When Ca_Ga–Zn_Ga in GaN (charge -1, spin 1/2, about Cs symmetry, nucleus: Ca with 4 N at 2.21 to 2.26 Å, part of the defect, 2.23 Å from the atom with the most spin) is calculated with PBEsol on HSE06 geometries (remark: the isotropic part lacks core polarization), the ⁴³Ca Fermi-contact hyperfine constant is -0.03 MHz and the anisotropic ⁴³Ca hyperfine constant b (A∥ = a + 2b) is -5.56 MHz.

We ran r2SCAN on HSE06 geometries on Ca on Al's site next to Y on Al's site in wurtzite AlN in P63mc (charge +1, spin 1, about Cs symmetry, nucleus: Ca with 5 N at 2.19 to 2.69 Å, part of the defect, 2.21 Å from the atom with the most spin) (remark: the isotropic part lacks core polarization) and found that its ⁴³Ca Fermi-contact hyperfine constant is -14.7 MHz and its anisotropic ⁴³Ca hyperfine constant b (A∥ = a + 2b) is -3.74 MHz.

When Ca on Ga's site next to Fe on Ga's site in beta-Ga2O3 in C2/m (charge -1, spin 5/2, on the Ga site with 6 O at a mean 2.00 Å and the Ga site with 6 O at a mean 2.00 Å, about C1 symmetry, nucleus: Ca with 6 O at 2.16 to 2.31 Å, part of the defect, 3.08 Å from the atom with the most spin) is calculated with DD-PBE0 on HSE06 geometries (remark: the isotropic part lacks core polarization), the ⁴³Ca Fermi-contact hyperfine constant is -0.40 MHz and the anisotropic ⁴³Ca hyperfine constant b (A∥ = a + 2b) is -0.17 MHz.